DFT (r2SCAN) gives Co substituting for Cr in TaCrB4 (P6/mmm) (1 in 4) (remark: doubtful) a substitution energy of 1.29 eV.
DFT (r2SCAN) gives scandium at the indium position in Bi2Te3-type In₂Te₃ (1 of 14 replaced) (remark: doubtful: it includes the strain energy of another functional's geometry) a substitution energy of -2.37 eV.
vdW-DF2 gives Bi substituting for Te in Ag2SnSe2Te (Cm) (1 in 6) (remark: doubtful: it includes the strain energy of another functional's geometry) a substitution energy of 0.64 eV.
DFT (r2SCAN) gives oxygen at the nitrogen position in Zr₄YN₄ (No. 87) (1 of 16 replaced) a substitution energy of -1.52 eV.
DFT (r2SCAN) predicts that fluorine at the oxygen position (3-fold site) in β-CoSO₄ (1 of 32 replaced) (remark: not the ground state) has a substitution energy of 1.54 eV.
DFT-PBEsol gives vanadium at the chromium position in CrSc₂C₂ (No. 12) (1 of 6 replaced) a substitution energy of -0.19 eV.
DFT-PBEsol predicts that tin at the tungsten position in WBa₂O₅ (No. 62) (1 of 4 replaced) has a substitution energy of 7.11 eV.
rVV10 gives zinc at the copper position in orthorhombic CuGeO₃ (1 of 6 replaced) (remark: not the ground state) a substitution energy of -1.75 eV.
DFT-PBEsol predicts that tellurium at the boron position in zinc-blende BP (No. 216) (1 of 27 replaced) has a substitution energy of 7.14 eV.
DFT (r2SCAN) predicts that Sn substituting for Ge in Ag2HgGeSSe3 (Cm) (1 in 4) has a substitution energy of -0.25 eV.
SOGGA gives zinc at the palladium position in ordered NbPd₂In₀.₅Ga₀.₅ (No. 47) (1 of 16 replaced) (remark: doubtful: it includes the strain energy of another functional's geometry) a substitution energy of 0.91 eV.
r2SCAN+rVV10 gives silicon at the aluminum position in AlAgSe₂ (No. 84) (1 of 8 replaced) a substitution energy of 2.85 eV.